Simulation summary

Crystal, Symmetry, System, Theory, Remark, Result, experiment
Mo3TlTe3, P63/m, "neutral C interstitial, 28-atom cell", DFT (LDA), doubtful, total spin moment per cell 0.001 Bohr magnetons, -
Tl2As2SnS6, P-3, "Pb substituting for As, 1 in 6", DFT-PBE, -, total spin moment per cell 0.999 Bohr magnetons; maximum spin magnetic moment on a single atom 0.065 Bohr magnetons, -
InGa2Al2As5, "Imm2, #44", "Fe(Ga) center (site 2 of 2), 1 out of 6", DFT-PBE, doubtful, substitutional energy 1.8 eV, -
IrPtGe2, Pmn21, "(100) surface, 3.6 Å film", DFT (LDA), -, avg. NN distance rNN 2.445 Å; separation of the film's two opposite outermost atomic planes 2.637 Å; shortest interatomic distance 2.445 Å, -
ordered Ta0.8Nb0.2C, "C2/m, #12", "(100) facet, 9.1 Å thick", DFT-PBE, -, density of states within about 0.2 eV of the Fermi energy 0.308 states/eV per atom, -
In4Ga3BAl2Sb10, C2, -, DFT-r2SCAN, -, average nearest-neighbor distance around Ga (CN = 4) 2.667 Å; average nearest-neighbor distance around B (CN = 4) 2.374 Å, -
KHg2, -, "thin film exposing the (110) face, ~9 Å thick, outermost Hg replaced by Ag", DFT-PBEsol, doubtful, density of states within about 0.2 eV of the Fermi energy 0.434 states/eV per atom, -
Sb2Se3, -, two-dimensional crystal, DFT (LDA), -, conduction band minimum below the vacuum level 4.6 eV, -
ordered Hf0.75Ti0.25N, "Pm-3m, #221", "Ti(Hf)[0] center, 32-atom cell, μi = μi(pure element)", PET-OMat-S (machine-learned potential), -, defect formation energy 0.1 eV, -
wurtzite ZnTe, P63mc, -, PBE+D3(BJ), doubtful: it includes the strain energy of another functional's geometry, formation energy from the elements -0.4 eV/atom, ZnTe (F-43m): formation enthalpy -28.1 kcal/mol (298 K)
Rh2S3, -, "(0001) film, about 8 Å thick, with Al for the outermost Rh", HSE06@PBE, -, calculated energy gap 1.9 eV, -
Pr2Ni2I, "P6_3/mmc, #194", -, HSEsol, -, calculated energy gap 0.0 eV, -
CdV2O6, "C2/m, #12", "(010) facet, 3.6 Å thick", PBE+D2, doubtful: it includes the strain energy of another functional's geometry, surface energy 0.5 J/m², -
hexagonal close-packed Zr, -, "(10-10) facet, 11.0 Å thick", EAM (force field), -, surface energy 1.4 J/m², "Zr (α (hcp), P63/mmc): mean surface energy 1.9 J/m²"
KZnBi, "P4/nmm, #129", -, DFT-PBEsol, -, formation energy from the elements -0.2 eV/atom, -
PdAu, -, "thin film exposing the (11-20) face, film thickness ~7 Å, {110}-oriented with respect to the parent cubic axes, Pt in place of the outermost Pd", DFT-PBE, -, density of states within about 0.2 eV of the Fermi energy 0.903 states/eV per atom, -
CuFeTi2O6, "R3, #146", "Ga(Ti) center (site 2 of 2), 1 out of 8", DFT-PBE, -, total spin moment per cell 19 Bohr magnetons; maximum spin magnetic moment on a single atom 3.885 Bohr magnetons, -
TiWNi4, "C2/m, #12", -, PET-OMat-S (machine-learned potential), -, atomic volume 12 Å^3/atom, -
PdNiGe2, Pmm2, "(110) surface, 7.3 Å film", DFT (LDA), -, E_vac − EF 5.0 eV, -
zinc blende MgTe, -, "(110) facet, 6.9 Å thick", DFT-PBE, -, ionization potential 5.7 eV, -
Sn3HfO8, "Pmmm, #47", -, revTPSS, doubtful: it includes the strain energy of another functional's geometry, formation energy from the elements -2.2 eV/atom, -
GaP, "R-3m, #166", "V(P)[0] center, 28-atom host supercell, P-rich regime", DFT (LDA), doubtful: it includes the strain energy of another functional's geometry, defect formation energy 2.9 eV, -
NiSi, -, "thin film exposing the (001) face, ~8 Å thick, outermost Si replaced by Ge", DFT-r2SCAN, -, E_vac − EF 4.7 eV, -
ordered Sn0.0625Ge0.3125Si0.625, "P1, #1", -, AM05, -, atomic volume 22 Å^3/atom, -